Simulation summary

Task: estimate the HISS result for In on Al's site near the interface of Al2O3 on As-terminated In0.5Ga0.5As(001) (located 5.1 Å into the amorphous Al2O3 film from interface 1, the upper As-terminated (001) In0.5Ga0.5As surface, bonded to 5 O atoms) (remark: one site in one model; shallow levels aren't counted).
Answer: stable charge across the gap of In0.5Ga0.5As 0.00 e